Calculated properties

Formula & Symmetry & Case & Method & Remark & Result \\
\hline
reaction Zr(CH$_{3}$)Br$_{3}$* + H* → ZrBr$_{3}$* + CH$_{4}$* on Al-terminated D023-ZrAl$_{3}$(110) & - & - & harmonic transition-state theory on RPBE//rev-vdW-DF2 & - & base-10 logarithm of the per-site forward rate constant in s⁻¹ at 200 °C and unit coverages 4.2; base-10 logarithm of the per-site forward rate constant in s⁻¹ at 300 °C and unit coverages 5.8; base-10 logarithm of the per-site forward rate constant in s⁻¹ at 400 °C and unit coverages 7.0; log10 of the reverse rate constant in s⁻¹ at 300 °C, per site at unit coverages 2.5 \\
HfZrO$_{4}$ (HZO) & Pc & Ta at the Hf position, total magnetization (μB): 1 for q = -2, 0 for q = -3 & r²SCAN & one charge is never the lowest (negative U); a lower electronic state was found; such values missed their lab check & E(q = -2, R$_{eq}$ of q = -3) − E(q = -2, R$_{eq}$ of q = -2) 1.03 eV; HR factor, q = -2, starting at the q = -3 geometry 37; effective phonon energy ħΩ in charge state -2, along the -2/-3 configuration coordinate 22 meV; E(q = -3, R$_{eq}$ of q = -2) − E(q = -3, R$_{eq}$ of q = -3) 0.92 eV; HR factor, q = -3, starting at the q = -2 geometry 42; effective phonon energy ħΩ in charge state -3, along the -2/-3 configuration coordinate 16 meV \\
O loss from adsorbed HCHO to give CH$_{2}$* and O* on Rh(111) after preadsorption of 1.9 C5H5 per nm² & - & surface cell area 1.57 nm² & harmonic transition-state theory on RPBE//rev-vdW-DF2 & - & log10 k$_{fwd}$ (s⁻¹) at 200 °C 1.9; log10 k$_{fwd}$ (s⁻¹) at 300 °C 3.9; log10 k$_{fwd}$ (s⁻¹) at 400 °C 5.3; log10 of the reverse rate constant in s⁻¹ at 300 °C, per site at unit coverages 1.7 \\
bare m-HfO$_{2}$($\bar{1}$11) surface & - & surface Hf atom (bonded to 6 O, and to Se of the adsorbate; 1.3 Å below the adsorbate-free surface's top heavy atom; one of 2 alike) beside reacted H2Se (split into HSe (on Hf) and H (on O)), at a coverage of 0.76/nm² & r2SCAN ΔSCF on r2SCAN+rVV10 geometries & its lab check passed, but had no case like this; other products may be lower; less sure for a transition metal in a compound & hafnium 4f7/2 core-electron binding energy shift (ΔCEBE) from the same level in the substrate 0.00 eV; initial-state term of ΔE$_{B}$(Hf 4f7/2) relative to the substrate line 0.05 eV; final-state component of the Hf 4f7/2 CLS (referenced to the substrate line) -0.05 eV \\
Al2O3 & - & recoiling Al atom, corundum structure, bonded to 6 O, 190-atom cell at 0 K, kicked along [0.22 -0.47 0.25 1], 41° from pointing at a bonded neighbour, on a line that passes 0.7 Å from the Al atom 2.6 Å ahead, one trajectory after a recoil of 39.1 eV & r2SCAN molecular dynamics & - & number of displaced atoms remaining (interstitial, off-site or antisite) 2; N$_{repl}$ (same-species replacements) 0.00; final displacement of the primary knock-on atom 0.2 Å \\
SiH$_{3}$CH$_{3}$* → SiH$_{2}$CH$_{3}$* + H* on F-precovered, Si-terminated TaSi$_{2}$(10$\bar{1}$2) (15.7 F/nm²) & - & surface cell area 1.53 nm² & optB88-vdW//rev-vdW-DF2 & the same calculation in rev-vdW-DF2 missed its lab check on clean surfaces' barriers; the layer has a lower arrangement that the search missed; the surface itself rearranges; counts from the reactant's rearranged layer; the search may have missed a lower arrangement of the layer; may include a further rebuilding of the surface; any barrier to entering the layer is left out & apparent activation energy relative to the gas-phase reactant 0.19 eV \\
a-InZnO (In:Zn = 2:1) & - & O atom (bonded to 2 In and 2 Zn at 1.97 to 2.23 Å), sample 6, generated by quenching, no defect introduced & HSE06 on r2SCAN geometries & such values missed their lab check; a learned potential made the glass & ¹⁷O quadrupole coupling constant (C_Q) 2.03 MHz \\
the first intermediate in the aqueous cleavage of the Al-N bond of AlCl2(H2O)-NH2 (a cluster model of AlN) by H3PO4 & - & 3 further explicit waters, etchant at 1 mol/L, a path on which the metal first binds the new group; at this point: with the bond whole and a new group other than water on the metal & B3LYP-D4/C-PCM & - & r(Al–N_leaving) 1.998 Å \\
gaseous WOCl2 & - & name: dichlorooxotungsten & binary-encounter-Bethe (BEB) theory on G0W0 levels//ωB97X-D3(BJ) & not checked against measurements; a ground state's spin is unsure & 70 eV total electron ionisation (EI) cross-section 12.9 Å²; 100 eV total electron ionisation (EI) cross-section 12.6 Å²; 200 eV total electron ionisation (EI) cross-section 10.0 Å²; 500 eV total electron ionisation (EI) cross-section 5.90 Å²; 1000 eV total electron ionisation (EI) cross-section 3.58 Å² \\
amorphous In-Ga-Zn oxide (In:Ga:Zn = 2:1:2) & - & O atom (bonded to 2 In and 1 Zn; 3.12 Å from the defect) at an O vacancy with one H 2.2 Å away (charge -1; as H on metal; the missing O was bonded to 1 In and 3 Zn; the metals nearest to the vacant site are Zn at 1.5 Å, In at 1.9 Å, Zn at 2.4 Å, Zn at 2.5 Å and Zn at 3.7 Å) & LAK on r2SCAN geometries & such values missed their lab check; a learned potential made the glass; metals trap two of the electrons, and in HSE06 such forms are almost never as stable as charge +1 & ¹⁷O quadrupole coupling constant (C_Q) 4.08 MHz \\
oxygen-vacancy–hydrogen complex near the interface of m-HfO$_{2}$(001) grown on a-SiO$_{2}$ & - & d = 2.5 Å from interface 1 into m-HfO$_{2}$ & r²SCAN & one site in one model; the passivant doesn't stay bonded at the defect; its depth differs with its charge; not checked against measurements & H binding energy at fixed charge state q = +2 (free-atom reference, positive = bound) 2.15 eV; binding energy (positive if bound) relative to a free H atom (Fermi level at the VBM of monoclinic HfO2) 4.66 eV \\
AlN(10-10), with one OH on each top Al and one H on each top N & - & band of the O-H stretch of OH bonded to Al (one mode per cell) at the reacting site after the step O-H* + MoO2Cl2 → O-MoO2Cl* + HCl, 0.9 nm² cell & rev-vdW-DF2 & the product may have lower forms & average length of the stretching bonds 0.971 Å \\
GaN & P63mc & interstitial O at the threading edge (a-type) dislocation, Burgers vector 1/3⟨11-20⟩, line along [0001], glide plane (1-100), core structure: 5/7 ring, one defect per 10.4 Å of line & r²SCAN & - & O nearest-neighbour distance at the dislocation core (q = 0) 1.80 Å; Löwdin Q(O), core site, charge state 0 -0.75 e; distance of the lowest-energy site from the dislocation core centre, charge state 0 1.0 Å; excess Voronoi volume, in the undecorated dislocation core, of the lowest-energy site for defect charge 0 8.7 % \\
ZrSi2 & Cmcm & randomly placed interstitial N atoms, 5.9 per 100 lattice sites, atoms at rest, averaged over directions & LDA + Kubo-Greenwood on PBEsol geometries & not checked against measurements; the interstitials may not be on their most stable site & ρ$_{0}$ 116 μΩ-cm; residual resistivity per unit defect concentration 20 μΩ cm per % of sites \\
the reaction RuO3* → RuO2* + O* on Ru(0001) precovered with 15.7 Si per nm² & - & 1.02 nm² cell & harmonic transition-state theory on RPBE//rev-vdW-DF2 & the surface itself rearranges; an adsorbed state may be short-lived; the barrier may be far too high, as the path may not begin at the reactant's lowest pose; the layer is metastable; only an estimate, as no saddle converged & log10 k$_{fwd}$ (s⁻¹) at 200 °C 12.3; log10 k$_{fwd}$ (s⁻¹) at 300 °C 12.5 \\
diamond (carbon) & - & Tc on a lattice site, total magnetization (μB): 1 for q = 0, 0 for q = -1 & DD-r2SCAN & such values missed their lab check & E(q = 0, R$_{eq}$ of q = -1) − E(q = 0, R$_{eq}$ of q = 0) 0.03 eV; HR factor, q = 0, starting at the q = -1 geometry 0.35; effective phonon energy ħΩ in charge state 0, along the 0/-1 configuration coordinate 91 meV; E(q = -1, R$_{eq}$ of q = 0) − E(q = -1, R$_{eq}$ of q = -1) 0.03 eV; HR factor, q = -1, starting at the q = 0 geometry 0.35; effective phonon energy ħΩ in charge state -1, along the 0/-1 configuration coordinate 94 meV \\